First-principles data

We ran DFT-PBEsol on CSi2Ge3 [Imm2, no. 44] and found that its transverse sound velocity vt of the polycrystalline aggregate is 3.942 km s⁻¹ and its elastic-constant Debye temperature TD is 497.5 K.
When InSc4N2S [P-6m2, no. 187] is calculated with DFT-PBEsol, the formation energy per atom is -1.66 eV/atom.
We ran HSE06+D3(BJ) on Cu2Si2S3O3 [Pmm2, no. 25] and found that its maximum local spin moment is 0.611 μ_B.
When Ba2OS [R-3m, no. 166] is calculated with DFT-PBEsol, the formation energy per atom is -2.32 eV/atom.
We ran BEEF-vdW on Zn2Sn2As3Sb [C2] and found that its volume is 28.5 Å3/atom.
We ran HSE06+D3(BJ) on TlGaSSe [P63mc] and found that its computed energy band gap is 0.85 eV.
We ran SCAN on Na2FrAsS4 [I-42m, no. 121] (+0.75% biaxial strain in the (100) plane) and found that its strain energy per atom is 0.357 meV per atom and its average in-plane stress (tensile positive) is 0.288 GPa.
When ReIr3 [P63/mmc] is calculated with DFT (r2SCAN), the intrinsic resistivity at 300 K is 21.9 micro-ohm cm.